α-cristobalite SiO<sub>2</sub>(101) surface with a single-silanol density of 4.9 nm⁻², reaction O-GeH3* + O3 → O-GeH2(OOOH)* (oxidant's insertion; following O-H* + Ge2H6 → O-GeH3* + GeH4; the grafted Ge is bonded to one O of the surface; GeH3 = germyl), cell cross-section 1.63 nm² parallel to the surface by r2SCAN+rVV10 => Ge-O distance at the transition state (a bond that the reaction forms) 3.55 Å, H-O distance at the transition state (a bond that the reaction forms) 1.55 Å, Ge-H distance at the transition state (a bond that the reaction breaks) 1.61 Å, lower bound on the transition state's imaginary frequency 269 cm-1
Ge(111) with a single hydrogen atom chemisorbed on each first-layer germanium atom, etch step (*Ge)GeHCl2 + H2O(g) → *GeH + GeHCl2(OH)(g) (H2O breaking the last Ge-Ge back bond), computational cell spanning 1.25 nm² in the surface plane by r2SCAN+rVV10 => Ge-O distance at the transition state (a bond that the reaction forms) 1.94 Å, Ge-H distance at the transition state (a bond that the reaction forms) 2.09 Å, O-H distance at the transition state (a bond that the reaction breaks) 1.05 Å, Ge-Ge distance at the transition state (a bond that the reaction breaks) 3.25 Å